Computed values

Compound, Symmetry, Case, Method, Result, measured
yttrium hafnium tantalum boride (YHfTaB6), #187, -, DFT-r2SCAN, density ρ 9.30 g/cc; energy relative to the most stable decomposition products 53 meV per atom; energy of cohesion 7.01 eV per atom; electronic DOS g(EF) 0.09 per eV per atom, -
CaHf3N4, Cmmm, -, DFT-r2SCAN, density ρ 10.84 g/cc; energy relative to the most stable decomposition products 25 meV per atom; energy of cohesion 6.89 eV per atom; electronic DOS g(EF) 0.20 per eV per atom, -
Cs4Pr6OsI13, C2/m, (10-1) surface, r²SCAN+rVV10, γ_surf 0.2 J/m^2, -
strontium selenide (Sr32Se31), #221, -, DFT-r2SCAN, density ρ 4.42 g/cc; energy of cohesion 4.49 eV per atom, -
gallium bismuth arsenide (Ga13BiAs12), #146, -, DFT-r2SCAN, G 45 GPa; modulus of elasticity in tension 112 GPa, -
copper indium molybdenum oxide (CuInMo2O8), #2, -, DFT-HSE06, calculated band-gap energy 3.0 eV, -
NaZrTi4NbSi10As2, #25, -, DFT-r2SCAN, density ρ 4.46 g/cc; energy relative to the most stable decomposition products 31 meV per atom; energy of cohesion 5.04 eV per atom; electronic DOS g(EF) 0.26 per eV per atom, -
radium oxide, #216, -, DFT-HSE06, calculated Eg^dir 4.02 eV, -
Ca6GeO8, #225, -, DFT-HSE06, calculated band-gap energy 4.4 eV, -
sodium barium cobalt nitride (NaBa2CoN3), #11, -, DFT-HSE06, calculated Eg^dir 0.48 eV, -
germanium dioxide, #141, -, DFT-r2SCAN, G 100 GPa; modulus of elasticity in tension 257 GPa, "GeO2 (amorphous, glass): Young's modulus = 43.3 GPa; GeO2 (rutile structure, P42/mnm): shear modulus = 150.8 GPa (298 K, isotropic average)"
dysprosium indium telluride (DyInTe2), #166, -, r²SCAN+rVV10, V/N 33 Å^3/atom, -
lanthanum nickel antimonide (LaNiSb), #194, "(10-13)-oriented surface, without spin polarization", DFT-r2SCAN, electron work function 2.7 eV, -
Ti9Ta3Sn3C8Bi3, Pm, -, DFT-r2SCAN, V/N 16 Å^3/atom, -
Sc6Zr3Ti7N16, R-3m, no spin, DFT-r2SCAN, formation energy per atom -2.0 eV per atom, -
cadmium gallate spinel, -, -, DFT-r2SCAN, G 58 GPa; modulus of elasticity in tension 158 GPa, -
lanthanum indium carbide (La9In3C2), #164, -, r²SCAN+rVV10, elongation of the crystal's equilibrium form 1; particle flatness (Wulff model) 1.09; largest {hkl} Wulff area fraction 25 %; Wulff-averaged surface energy 0.97 J/m^2; E_f of a 5 nm nanoparticle -0.254 eV per atom; equilibrium crystal shape (ECS) sphericity Ψ 0.95, -
Ca16Si7PoO32, #6, -, PBE0, V/N 14 Å^3/atom, -
MgTe2, Pbca, -, G0W0 with spin-orbit coupling, calculated band-gap energy 2.0 eV, -
CsC8, P6222, (0001) surface, r²SCAN+rVV10, γ_surf 0.3 J/m^2, -
Ga8Sb3Se8, P-3, (0001) surface, r²SCAN+D4, γ_surf 0.1 J/m^2, -
CaGdLuO4, Pnma, -, DFT-r2SCAN, formation energy per atom -3.6 eV per atom, -
ThSiSeS3 (110), #5, -, DFT-r2SCAN, γ_surf 0.4 J/m^2, -
zirconium niobium nitride (Zr13Nb3N16), #187, -, DFT-r2SCAN, formation energy per atom -1.8 eV per atom, -
sodium zinc tin arsenide (Na2Zn7Sn2As8), #115, -, "a learned potential, harmonic, on a structure that the potential relaxed and DFT didn't", "MLIP-predicted lowest ω_opt(Γ) (< 0 if imaginary) 27 cm-1; ω_max(Γ) (MLIP, no LO-TO splitting) 256 cm-1; minimum phonon frequency over cell-doubling q-points with a machine-learned interatomic potential (negative values denote imaginary frequencies) 15 cm-1; largest imaginary phonon frequency from a machine-learning potential (given as negative, 0 if none) 0 cm-1; maximum phonon frequency (machine-learning potential) 261 cm-1; mean phonon frequency ⟨ω⟩ (MLIP) 150 cm-1", -
CuHg2GaTe4, I-42m, -, r²SCAN+rVV10, elongation of the crystal's equilibrium form 1; particle flatness (Wulff model) 1.13; largest {hkl} Wulff area fraction 37 %; Wulff-averaged surface energy 0.36 J/m^2; E_f of a 5 nm nanoparticle -0.138 eV per atom; equilibrium crystal shape (ECS) sphericity Ψ 0.93, -
tetragonal diiron boride (310), #140, -, DFT-r2SCAN, electron work function 4.4 eV, Fe2B (I4/mcm): work function = 3.3 eV
NiZn4 intermetallic, #229, "(321)-oriented surface, without spin polarization", DFT-r2SCAN, electron work function 4.3 eV, -
gold dioxide (001), #62, -, r²SCAN+rVV10, electron work function 7.0 eV, -
olivine-type Ca2SiSe4, -, -, DD-r²SCANH with spin-orbit coupling, lowest direct band-to-band transition energy minus band gap in DD-r2SCANH 0.00 eV, -
LaB6, Pm-3m, (111) surface, DFT-r2SCAN, γ_surf 1.6 J/m^2, -
ZrPtAu2, Pmmn, (100) surface, DFT-r2SCAN, γ_surf 1.4 J/m^2, -